{"compound": "cubic CdTe", "space_group": "#216", "system": "Cu on an interstitial site at the Cd core of the interstitial-type Frank partial dislocation, partial with b = 1/3⟨111⟩ bounding a (111) stacking fault, ξ ∥ ⟨110⟩, lowest-energy core of those found, 1 defect per 18.5 Å of line length", "method": "DFT (r2SCAN)", "remark": "not checked against measurements", "most stable charge state (at the core, Fermi level 65% of the way up the gap) [e]": 1, "most stable charge state (in the bulk, Fermi level 65% of the way up the gap) [e]": 1}
{"compound": "reaction of adsorbed HfBr with adsorbed H to give adsorbed Hf and adsorbed HBr on the Hf/N-terminated (100) surface of HfN", "method": "RPBE//rev-vdW-DF2", "remark": "freeing the products takes more than this barrier; probably too high; only an estimate, as no saddle converged; a reactant or product has no intact minimum", "activation barrier from the separately adsorbed reactants [eV]": 3.13}
{"compound": "hydroxylated α-Al2O3(0001) slab bearing 15.3 bridging OH per square nanometer of surface", "system": "loss peak (mostly the antisymmetric deformation of CH3 bonded to Si) in the infrared difference spectrum (after less before, reacting groups only, field normal to the surface, 20 cm-1 line width) of the step O-SiMe3* + AlMe3 → O-AlMe2* + SiMe4 (earlier: SiMe3(NMe2) binds at O-H and loses NMe2 as HNMe2), computational cell 1.4 nm² in area", "method": "r2SCAN+rVV10", "remark": "not checked against measurements; the product may have lower forms", "infrared intensity lost (per cell, as that of one line of the same height) [km/mol]": 9.1}
{"compound": "cubic InAl3P4", "space_group": "#215", "system": "calcium on the indium site (Ca_In), chemically ordered alloy", "method": "hybrid DFT (HSE06)", "remark": "not converged with the cell's size; a lower state may be missing; not checked against measurements", "emission width at 300 K (electron capture at charge 0) [eV]": 0.30}
{"compound": "0.781 at.% Se-substituted Ge (Fd-3m, impurity density 3.4×10²⁰ cm⁻³)", "system": "periodic charge-neutral doping, pristine r2SCAN lattice constants, SOC not included, using the L-valley conduction band edge", "method": "TASK on r2SCAN geometries", "remark": "not checked against measurements; its carriers are neither clearly free nor bound", "shift on doping of the lowest level into which the conduction band edge splits [eV]": -0.619, "spectral weight of the lowest level into which the conduction band edge splits [%]": 9, "shift on doping of the second-lowest level into which the conduction band edge splits [eV]": -0.019, "spectral weight of the second-lowest level into which the conduction band edge splits [%]": 74, "shift on doping of the third-lowest level into which the conduction band edge splits [eV]": 0.207, "spectral weight of the third-lowest level into which the conduction band edge splits [%]": 9}
{"compound": "monoclinic HfO2(001) hydroxylated to 7.6 bridged OH groups/nm²", "system": "O atom (bonded to Mo; accepting an H bond from O) of intact adsorbed MoO2Cl2, adsorbed at a surface density of 0.95 × 10¹⁴ per cm²", "method": "PBEsol ΔSCF on r2SCAN+rVV10 geometries", "remark": "its lab check passed, but had no case like this", "core-level O 1s binding energy (from the vacuum level of the adsorbate-free surface, calibrated to one measured line) [eV]": 536.56, "core-level O 1s binding-energy shift (relative to the substrate's own line) [eV]": 1.16}
{"compound": "reaction SiH3CH3* → SiH2CH3* + H* on Si-terminated CoSi2(111) precovered with 1.8 PF3 per nm²", "system": "slab area 1.12 × 10⁻¹⁴ cm² per cell", "method": "harmonic transition-state theory on optB88-vdW//rev-vdW-DF2", "remark": "the same calculation in rev-vdW-DF2 missed its lab check on clean surfaces' barriers", "log10 of the forward rate constant in s⁻¹ (200 °C)": 6.0, "log10 of the forward rate constant in s⁻¹ (300 °C)": 7.0, "log10 of the forward rate constant in s⁻¹ (400 °C)": 7.7, "log10 of the backward rate constant in s⁻¹ (300 °C, per site at unit coverages)": 3.8}
{"compound": "near-interface O vacancy complexed with 2 F atoms at Al2O3/GaN(0001)", "system": "amorphous Al2O3 on GaN(000-1) (N face), interface no. 2, 1.1 Å from the interface into the Al2O3", "method": "hybrid DFT (HSE06)", "remark": "one site in one model; a nearby site is lower; a lower state of another sort isn't counted; a lower structure may be missing; not checked against measurements", "binding energy (positive if bound) relative to 2 free F atoms (Fermi level at the VBM of GaN) [eV]": 7.59}
{"compound": "hexagonal HfB2", "space_group": "#191", "system": "solute Pt atoms, element-rich limits at μi = μi(pure element) or where a vacancy formation energy reaches zero, other compounds neglected", "method": "RPBE on r2SCAN geometries", "remark": "not checked against measurements; may not be converged with the cell's size; this route is in doubt", "equilibrium activation energy of diffusion as an interstitial, from its most stable site (Hf-rich) [eV]": 10.01, "equilibrium activation energy of diffusion as an interstitial, from its most stable site (B-rich) [eV]": 9.92}
{"compound": "nitrogen substituted on the oxygen site at the 180° domain wall on (010) in ferroelectric Pca2_1 Hf0.5Zr0.5O2", "system": "with the tetragonal pattern kept and the polar layers in register, cations ordered in planes that alternate along c, at -1% biaxial strain across the polar axis, charge -1, defect at (0.25, 0.75, 0.25) of the non-polar parent's cell, 3-fold O site, one defect per 53 Å² of wall, wall moving with oxygen staying in its cation tetrahedron", "method": "r2SCAN on r2SCAN+rVV10 geometries", "remark": "not checked against measurements; the wall slides freely from some places; uncorrected for its images' field, which can attract the wall", "highest overall climb for the wall to pass the defect (easier direction) [eV]": 0.415, "highest overall climb for the wall to pass the defect (harder direction) [eV]": 0.450}
{"compound": "near-interface Si vacancy, HfO2/SiO2 on (110) Si", "system": "4.4 Å into the Si from interface 4, the lower (110) face of Si against SiO2, at a site bonded to 4 Si", "method": "HISS", "remark": "one site in one model; shallow levels aren't counted; a nearby site is lower; a lower state of another sort isn't counted; a broken-symmetry spin state", "stable charge with the Fermi level at the VBM of Si [e]": 1, "stable charge with the Fermi level at the CBM of Si [e]": -1}
{"compound": "hydroxylated h-La2O3(0001) with 10.0 OH nm⁻²", "system": "surface O atom (bonded to H and 3 La; donating an H bond to O; 0.1 Å below the adsorbate-free surface's top heavy atom) beside the adsorbed product of the step O-H* + O-Hf(C5H5)(NMe2)2* → (O)2Hf(C5H5)(NMe2)* + HNMe2 (earlier: HfCp(NMe2)3 binds at O-H and loses NMe2 as HNMe2), adsorbed at a surface density of 0.83 × 10¹⁴ per cm²", "method": "r2SCAN+rVV10", "remark": "one of several forms of this termination; the surface is metastable, as it has a lower form; the product may have lower forms", "bond length O-H [Å]": 0.97, "shortest bond length O-La [Å]": 2.48, "longest bond length O-La [Å]": 3.13, "hydrogen-bond length from H to its acceptor (donated to O) [Å]": 2.18}